Simulation summary

| Formula | Space group | Theory | Volume [Å³/atom] |
|---|---|---|---|
| YErNi2Sb2 | P-4m2 | DFT-PBEsol | 20.5 |